Calculated properties

Compound & Symmetry & Functional & Magnetic moment per atom [μB/atom] \\
\hline
CaPtAl & Pnma & r²SCAN & 0.00 \\